W in place of one Sc atom 4.8 Å below the Sc-terminated ScSi(010) surface (axes c < a < b) was studied in rev-vdW-DF2 (remark: run without spin, though it may be magnetic), where its W–Sc NN distance equals 3.21 Å.